Simulation summary

## Al(NMe2)3 adsorbed on Si(100)-(2×1), with one H on each dimer atom, coverage 0.85 per nm², reacted: AlC6H19N3 (with H from the surface, on Si)
HSE06-D3//r2SCAN+rVV10 results
remark: not checked against measurements; counts from the monomer, though the vapour can be largely dimers; other products may be lower
reactive chemisorption energy, gas-phase reference (negative = exothermic): -1.69 eV

## atomic S adsorbed on α-quartz SiO2(0001) with 9.7 geminal silanols per nm², coverage 0.70 per nm², reacted: SOH (with OH from the surface, on Si)
HSE06-D3//r2SCAN+rVV10 results
remark: the same calculation in r2SCAN+rVV10 missed its lab check; other products may be lower
reactive chemisorption energy, gas-phase reference (negative = exothermic): -1.18 eV